First-principles data

crystal	symmetry	system	functional	remark	result
Rb2TcCl2I4	C2/m	-	MACE-MPA-0 (machine-learned potential)	-	enthalpy of formation -1.1 eV/atom
Sr2N2Cl	#15	-	r²SCAN	-	enthalpy of formation -1.4 eV/atom
La2Co4Ge3As	#99	neutral interstitial arsenic (As(i)), cell size N_atoms = 30	PBEsol	-	electronic density of states near the Fermi level (within about 0.4 eV) 0.719 states/eV per atom; spin polarisation of the electronic states near the Fermi level 3.52 %; total spin moment per cell 6.189 μB; maximum spin magnetic moment on a single atom 0.716 μB
MoReS2Te2 (110) surface	#44	slab thickness = 15.0 Å	vdW-DF-cx	-	electronic density of states near the Fermi level (within about 0.2 eV) 0.331 states/eV per atom
MnPd9Au2	P4/mmm	Pt substituting for Au, 1 in 8	SCAN+rVV10	doubtful: it includes the strain energy of another functional's geometry	energy of substitution 0.3 eV
Ti2TaNbCo4Al4	#8	-	r²SCAN	-	average distance between Ta and its 12 nearest neighbours 2.784 angstrom; average distance between Nb and its 12 nearest neighbours 2.785 angstrom
Ba2Ag4BiAs3	P-4m2	neutral Ag interstitial, 30-atom cell	r²SCAN	-	electronic density of states near the Fermi level (within about 0.4 eV) 0.213 states/eV per atom
Mg3Zn3S5Se	Cm	(010) surface, 11.8 Å film	PBEsol	-	conduction band minimum below the vacuum level 3.5 eV